[r2SCAN meta-GGA] SrTiO3 [Pm-3m, No. 221], cubic perovskite structure, in tension along [110], other stresses relaxed (remark: in r2SCAN the structure is unstable, or nearly so, even before it's strained; run without spin, though a magnetic state lies lower at the highest stress): d(Sr–O) of the most stretched bond at tensile strain ε = 42.5% = 3.936 Å, d(Sr–O) of the most stretched bond at tensile strain ε = 45% = 4.005 Å, d(Sr–O) of the most stretched bond at tensile strain ε = 47.5% = 4.074 Å, d(Sr–O) of the most stretched bond at tensile strain ε = 50% = 4.143 Å